Q: What does r2SCAN+rVV10 give for rhombohedral BaGeF6(01-12) grown on trigonal Se(10-10)?
A: The work of separation is 0.259 J/m², the shortest distance across is 2.84 Å and the interface dipole is 0.165 eV.

Task: estimate the r2SCAN+rVV10 result for rock-salt TbN(100) grown on tetragonal BaTiO3(100).
Answer: work of separation 1.66 J/m², shortest distance across 1.96 Å and interface dipole -1.71 eV

Task: estimate the r2SCAN+rVV10 with HSE06 band edges result for cubic YPd3(110) on top of cubic La2O3(110) (remark: this method failed a lab check: a barrier's change between two metals on one substrate).
Answer: electron barrier 1.02 eV and hole barrier 3.89 eV

Q: What does r2SCAN+rVV10 give for B2 VTc(111) grown on tetragonal TaO2(110)?
A: The work of separation is 3.09 J/m², the shortest distance across is 1.97 Å and the contact potential is 0.592 eV.

Q: What does r2SCAN+rVV10 give for fcc Au(111) grown on fcc Ag(111)?
A: The work of separation is 2.47 J/m², the shortest distance across is 2.89 Å and the contact potential is 0.815 eV.

Task: estimate the HSE06 + spin-orbit coupling result for MgSe/Zn0.4375Cd0.5625Se on GaSb(001).
Answer: electron barrier from the first layer into the second -1.05 eV, hole barrier from the first layer into the second -0.808 eV, computed first layer's gap 3.36 eV and computed second layer's gap 1.51 eV

Task: estimate the r2SCAN+rVV10 result for cubic AlP(110) grown on tetragonal SnO2(110).
Answer: work of separation 1.81 J/m², shortest distance across 1.68 Å and interface dipole -0.880 eV

Task: estimate the r2SCAN+rVV10 result for B27-TiB(001) grown on tetragonal FeNi(101).
Answer: work of separation 4.25 J/m², shortest distance across 2.04 Å and contact potential -1.44 eV

Q: What does r2SCAN+rVV10 with HSE06 band edges give for a film of tetragonal Pb2ZrTiO6(110) [perovskite (100)] on cubic SrTiO3(110)?
A: The valence offset (film less substrate) is 1.07 eV.

Q: What does r2SCAN+rVV10 with HSE06 band edges give for the α-cristobalite-type SiO2(001)–Rh(001) interface?
A: The electron barrier is 3.81 eV.

Q: What does r2SCAN+rVV10 give for tetragonal Ni2B(101) grown on hexagonal Ru(10-11), coincidence cell 4?
A: The work of separation is 4.96 J/m², the shortest distance across is 2.11 Å and the contact potential is -0.0820 eV.

Q: What does r²SCAN give for GaP(110) contacted by RuO2?
A: The interface energy is -2.31 J/m².

Task: estimate the r2SCAN+rVV10 result for tetragonal Sr3SiO5(110) grown on monoclinic TaON(100).
Answer: work of separation 1.58 J/m², shortest distance across 1.86 Å and interface dipole -3.42 eV

Q: What does r2SCAN+rVV10 give for B2 PrMg(110) grown on cubic CoAl2O4(110)?
A: The shortest distance across is 1.95 Å and the interface dipole is -0.934 eV.

Task: estimate the DD-r2SCANH with spin-orbit coupling result for AgCdAlTe3 in I-42d.
Answer: computed band gap 1.8 eV

Q: What does r2SCAN+rVV10 give for rhombohedral Ba3Nb2O8(0001) grown on hexagonal WSe2(0001)?
A: The work of separation is 0.326 J/m², the shortest distance across is 3.56 Å and the interface dipole is -0.457 eV.

Task: estimate the r2SCAN+rVV10 with HSE06 band edges result for 1L-BiI3/1L-SnSe2 (remark: this method failed a lab check: barrier for holes).
Answer: hole barrier from the lower sheet into the upper 0.312 eV

Q: What does r²SCAN give for Pt2Mo-type VNi2 in Immm?
A: The density is 8.40 g/cm³, the energy above competing phases is -11 meV/atom, the cohesive energy is 4.86 eV/atom and the states at Fermi level is 0.82 per eV per atom.

Task: estimate the r2SCAN+rVV10 with HSE06 band edges result for cubic Ba3SnO(100) on top of tetragonal ZrO2(100) (remark: this method failed a lab check: a barrier's change between two metals on one substrate).
Answer: electron barrier 1.27 eV and hole barrier 4.42 eV

Q: What does r2SCAN+rVV10 give for rhombohedral PdCoO2(0001) grown on cubic Cs2PtCl6(110), coincidence cell 2 (remark: this method failed a lab check: work of separation)?
A: The work of separation is 1.51 J/m².

Task: estimate the r2SCAN+rVV10 with HSE06 band edges result for P63/m Si3N4(10-10) on Cmcm SnSe(010).
Answer: valence offset (film less substrate) -1.41 eV and conduction offset (film less substrate) 3.89 eV

Q: What does r2SCAN+rVV10 with HSE06 band edges give for a film of cubic PbS(110) on orthorhombic CaTiO3(100)?
A: The valence offset (film less substrate) is 2.87 eV and the conduction offset (film less substrate) is -0.617 eV.

Task: estimate the r2SCAN+rVV10 with HSE06 band edges result for a film of orthorhombic YCuS2(100) on cubic RbF(100).
Answer: valence offset (film less substrate) 4.12 eV and conduction offset (film less substrate) -0.971 eV

Q: What does r2SCAN+rVV10 give for tetragonal Mo5Ge3(101) grown on tetragonal TaO2(101), coincidence cell 2?
A: The work of separation is 2.58 J/m², the shortest distance across is 2.10 Å and the contact potential is 1.19 eV.